Calculated properties

Compound  Space group  System  Method  Result
IrNiO4  I41md  -  PBEsol  lattice parameter a 6.215 Å; c-axis lattice parameter 6.059 Å; ρ 8.937 g/cc; mean nearest-neighbor separation 1.894 Å; smallest interatomic separation 1.891 Å
CaZnGe  P63/mmc  (11-20) surface, 8.5 Å film  r2SCAN+SOC  ionisation energy 3.67 eV